Simulation summary

| Compound | Space group | Functional | Result |
|---|---|---|---|
| LiScNiSn | F-43m | r²SCAN | n-type DOS effective mass 5.3 m_e; effective density of states in the conduction band at 300 K 3.1e+20 cm⁻³; energy difference between the first and second conduction bands 1.42 eV; hole effective mass m_h* 0.41 m_e; valence-band density-of-states effective mass 2.2 m_e; VB effective density of states at 300 K 8.5e+19 cm⁻³ |
| Li2WSi2O7 | P-1 | r2SCAN+U | n-type DOS effective mass 17 m_e; effective density of states in the conduction band at 300 K 1.8e+21 cm⁻³; energy offset of the next same-spin conduction band 0.96 eV; hole effective mass m_h* 4.5 m_e; valence-band density-of-states effective mass 7.8 m_e; VB effective density of states at 300 K 5.5e+20 cm⁻³ |
| Na2NiGaF7 | Imma | r2SCAN+U | n-type DOS effective mass 0.56 m_e; effective density of states in the conduction band at 300 K 1.1e+19 cm⁻³; energy offset of the next same-spin conduction band 0.22 eV; hole effective mass m_h* 5.0 m_e; valence-band density-of-states effective mass 8.9 m_e; VB effective density of states at 300 K 6.7e+20 cm⁻³ |
| BaMg2ZnSe4 | Cmcm | r2SCAN+rVV10 | n-type DOS effective mass 0.63 m_e; effective density of states in the conduction band at 300 K 1.3e+19 cm⁻³; energy difference between the first and second conduction bands 0.10 eV; hole effective mass m_h* 0.71 m_e; valence-band density-of-states effective mass 0.98 m_e; VB effective density of states at 300 K 2.4e+19 cm⁻³ |
| Fe7(PO4)6 | P-1 | r2SCAN+U | n-type DOS effective mass 18 m_e; effective density of states in the conduction band at 300 K 1.9e+21 cm⁻³; energy offset of the next same-spin conduction band 0.10 eV; valence-band density-of-states effective mass 20 m_e; VB effective density of states at 300 K 2.3e+21 cm⁻³; energy separation to the next valence band of the same spin 0.06 eV |
| BaYCuTeSe2 | Cmcm | r2SCAN+rVV10 | n-type DOS effective mass 0.75 m_e; effective density of states in the conduction band at 300 K 1.6e+19 cm⁻³; energy difference between the first and second conduction bands 0.42 eV; hole effective mass m_h* 0.53 m_e; valence-band density-of-states effective mass 0.72 m_e; VB effective density of states at 300 K 1.5e+19 cm⁻³ |
| Na3ZrV2S6 | C2/m | r²SCAN | n-type DOS effective mass 14 m_e; effective density of states in the conduction band at 300 K 1.3e+21 cm⁻³; energy offset of the next same-spin conduction band 0.75 eV; hole effective mass m_h* 4.1 m_e; valence-band density-of-states effective mass 3.4 m_e; VB effective density of states at 300 K 1.5e+20 cm⁻³ |
| Sr3SbCl3 | Pm-3m | r2SCAN+rVV10 | n-type DOS effective mass 1.3 m_e; effective density of states in the conduction band at 300 K 3.7e+19 cm⁻³; energy difference between the first and second conduction bands 0.00 eV; hole effective mass m_h* 0.47 m_e; valence-band density-of-states effective mass 1.1 m_e; VB effective density of states at 300 K 2.7e+19 cm⁻³ |
| KBeCl3 | C2/m | r2SCAN+rVV10 | n-type DOS effective mass 0.43 m_e; effective density of states in the conduction band at 300 K 7.2e+18 cm⁻³; energy difference between the first and second conduction bands 0.33 eV; hole effective mass m_h* 4.4 m_e; valence-band density-of-states effective mass 11 m_e; VB effective density of states at 300 K 9.4e+20 cm⁻³ |
| RbAgZrTe3 | P21/m | r2SCAN+rVV10 | n-type DOS effective mass 0.97 m_e; effective density of states in the conduction band at 300 K 2.4e+19 cm⁻³; energy difference between the first and second conduction bands 0.10 eV; hole effective mass m_h* 0.45 m_e; valence-band density-of-states effective mass 0.81 m_e; VB effective density of states at 300 K 1.8e+19 cm⁻³ |
| PaTiI6 | P-31m | r2SCAN+U+rVV10 | n-type DOS effective mass 6.7 m_e; effective density of states in the conduction band at 300 K 4.4e+20 cm⁻³; energy offset of the next same-spin conduction band 0.04 eV; hole effective mass m_h* 9.4 m_e; valence-band density-of-states effective mass 10 m_e; VB effective density of states at 300 K 7.9e+20 cm⁻³ |
| LaNbPt2Sn2 | Pmn21 | r²SCAN | n-type DOS effective mass 1.8 m_e; effective density of states in the conduction band at 300 K 6.1e+19 cm⁻³; energy difference between the first and second conduction bands 0.00 eV; hole effective mass m_h* 0.77 m_e; valence-band density-of-states effective mass 1.5 m_e; VB effective density of states at 300 K 4.4e+19 cm⁻³ |